- rutile O₂Sn, Sb_{Sn}–Zn_{Sn} center, charge 0, spin 1/2, about Cs symmetry, nucleus: Sn with 6 O at 2.02 to 2.10 Å, 4.8 Å from the atom with the most spin, mean of 2 alike: DD-PBE0 on HSE06 geometries (remark: the isotropic part lacks core polarization) isotropic ¹¹⁹Sn hyperfine coupling constant A_iso 12.5 MHz, axial component b of the tin-119 hyperfine tensor (A∥ = A_iso + 2b) -0.86 MHz